Bi_Mo defect in a free-standing 2H-MoS₂ monolayer / r2SCAN+rVV10 (remark: not checked against measurements) / formation energy when neutral (from solid Bi and bcc Mo): 6.42 eV